DFT results

With SCAN, we obtain for Sr2AuAs [R3m] a calculated E$_{gap}$ of 0.39 eV.
In the lab, ZnHOF (Pna21) shows an optical gap of 3.6 eV (298 K, direct transition assumed, UV-Vis Tauc plot). With r2SCAN+D3(BJ)-ATM, we obtain for ZnHOF [Pmn21] a calculated E$_{gap}$ of 3.44 eV.
With SOGGA11-X, we obtain for Hg$_{3}$S$_{2}$Se [R3m] a calculated E$_{gap}$ of 1.69 eV.
With optB88-vdW, we obtain for MgRuGa [Pmmm] (+0.8% biaxial strain in the (100) plane) a calculated E$_{gap}$ of 0.00 eV.